First-principles data

Q: What does DFT (PBEsol) give for Mn diffusing along the (11-24)[1-100] STGB of hcp Ru (remark: the same calculation in r2SCAN missed its lab check)?
A: The relative stability of substitutional Mn (energy above the lowest-energy Mn state there) is 0.11 eV, the energy difference between the substitutional Mn–vacancy pair on Ru sites and the most stable state of Mn there is 1.51 eV and the energy of the Mn interstitial/interstitialcy relative to the lowest-energy Mn configuration there is 0.00 eV.